HSE06 run on interstitial O near the interface of SiO2 on the polar faces of 4H-SiC, 0.7 Å into the amorphous SiO2 from interface 1, the Si face, (0001), of 4H-SiC against SiO2, bonded to 1 C + 1 Si at charge +2, bonded to 1 Si at charge -2 (remark: one site in one model; a metastable level; this method missed its lab check) finished: transition level above valence band of 4H-SiC (+2/+1) = 0.66 eV, transition level below conduction band of 4H-SiC (+2/+1) = 2.47 eV, transition level above valence band of amorphous SiO2 (+2/+1) = 2.88 eV, transition level below conduction band of amorphous SiO2 (+2/+1) = 4.60 eV, transition level above valence band of 4H-SiC (+1/0) = 0.45 eV, transition level below conduction band of 4H-SiC (+1/0) = 2.69 eV